We ran r2SCAN meta-GGA on Ag4Cd3Zn (space group P4/mmm) and found that its shear modulus G is 21 GPa and its Young modulus is 58 GPa.

When TcFe3Ga2 (space group Cmmm, orthorhombic) is calculated with r2SCAN meta-GGA, the formation energy per atom is -0.03 eV/atom.

When CaTiO3 (space group R-3, rhombohedral) is calculated with r2SCAN+rVV10, the magnetic moment is 0.00 μB/atom.

We ran r2SCAN meta-GGA on the (321) surface of Zr5Al3 (space group I4/mcm) and found that its E_vac − EF is 3.86 eV. In the lab, Zr5Al3 (phase not stated) shows a work function of 3 eV (1550 K, approximate).